Compound	Space group	System	Method	Volume change (at 21% shear strain) [%]	Volume change (at 24.5% shear strain) [%]	Volume change (at 28% shear strain) [%]	Volume change (at 31.5% shear strain) [%]	Volume change (at 35% shear strain) [%]	Volume change (at 38.5% shear strain) [%]
gallium monoarsenide (GaAs)	F-43m, no. 216	ordered substitutional alloy with P occupying 1/8 of the As sites, Ga8As7P (F-43m), uncharged cell, pure shear stress on (111) along [11-2], other stresses zero	r2SCAN	-0.8	-1.2	-1.7	-2.2	-3.0	-3.8